DFT results

formula, space group, system, functional, result
RbMgSbCl6, P312, -, PET-OMAD-S (machine-learned potential), Voigt–Reuss–Hill shear modulus 5.60 GPa; isotropic Young's modulus in the Voigt–Reuss–Hill (VRH) scheme 14.99 GPa; elastic modulus C11 29.94 GPa; elastic modulus C12 17.79 GPa; elastic modulus C13 10.75 GPa; elastic modulus C33 14.66 GPa
ordered AlP0.5Sb0.5, Pmc2_1, "biaxial ε_∥ = +1%, (001) plane", HSE06 hybrid DFT, theoretical electronic band gap 1.44 eV